Calculated properties

According to DFT-r2SCAN, the Sr-Ru-Ga compound SrRuGa₆ (P4/mmm) has an average volume of strontium atoms by Bader partitioning of 19.0 Å3, an average volume of ruthenium atoms by Bader partitioning of 20.6 Å3 and an average volume of gallium atoms by Bader partitioning of 19.0 Å3. At the DFT-r2SCAN level, lithium copper oxide (Li₃CuO₃) (P4₂/mnm) shows an average volume of lithium atoms by Bader partitioning of 3.0 Å3, an average volume of copper atoms by Bader partitioning of 11.6 Å3 and an average volume of oxygen atoms by Bader partitioning of 15.4 Å3. At the DFT-r2SCAN level, the Y-Ti compound YTi₃ (P6₃/mmc) shows an average volume of yttrium atoms by Bader partitioning of 18.1 Å3 and an average volume of titanium atoms by Bader partitioning of 21.9 Å3. According to DFT-r2SCAN, the Pt-Ag compound Pt₄Ag (R3̄m) has an average volume of platinum atoms by Bader partitioning of 15.8 Å3 and an average volume of silver atoms by Bader partitioning of 14.6 Å3.